DFT results

Ge3O4(010) surface in Pbam, no. 55, 8.4 Å film / LDA / conduction band minimum below the vacuum level: 4.08 eV
RhNiCu2 in R-3m, (11-20) surface, 7.7 Å film / MS-B86bl / magnetic moment: 0.22 μB per atom
Y5ZrSb6 in C2/m, (010) surface, 12.8 Å film / rev-vdW-DF2 / density of states N(E) averaged over approximately EF ± 0.2 eV: 0.360 states/eV per atom
Hf6Sb2As(10-10) surface in P-62m, no. 189, 12.9 Å film / HSE (remark: doubtful: the cells may differ in a second way, such as a distortion that only some of them made, so their differences needn't come from the stated change) / density of states N(E) averaged over approximately EF ± 0.2 eV: 0.430 states/eV per atom
Sc4FeRh3 in I4/mmm, no. 139 / HISS / density of states N(E) averaged over approximately EF ± 0.4 eV: 0.295 states/eV per atom
Ga3Al4N7 in C2/m, no. 12, neutral Al vacancy defect (VAl) (site 2 of 2), 42-atom cell, from the pure elements / r²SCAN / defect formation enthalpy ΔHf: 7.67 eV
scandium oxide chloride in Pmmn, no. 59, sheet, 1 layer / r²SCAN+rVV10 / E_f: -3.31 eV atom⁻¹
SrAuBi in P63mc, (11-20) surface, 12.1 Å film / r²SCAN (remark: doubtful: it includes the strain energy of another functional's geometry) / surface energy: 0.64 J/m2
CoPt2Ni in Pmm2 / PET-OMat-S (machine-learned potential) / cell volume per atom: 13.5 A^3/atom
Ga6AlN7 in I-4m2, no. 119, C dopant on a N site (CN) (site 2 of 4), 14.3% C / HSEsol (remark: doubtful: the run may have ended in a false, metastable or unconverged electronic or spin state) / calculated largest Eg near the Fermi energy: 1.668 eV / total spin moment per cell: 0.000 Bohr magnetons / largest atomic spin magnetic moment: 0.000 Bohr magnetons
YSc4Hf in Amm2, no. 38, Ti dopant on an Y site (TiY), 1 in 6 / r²SCAN / density of states N(E) averaged over approximately EF ± 0.4 eV: 1.440 states/eV per atom
CsCl-type CaPd in Pm-3m, no. 221, neutral interstitial H atom (H_i), 32-atom cell / SG4 / density of states N(E) averaged over approximately EF ± 0.4 eV: 0.378 states/eV per atom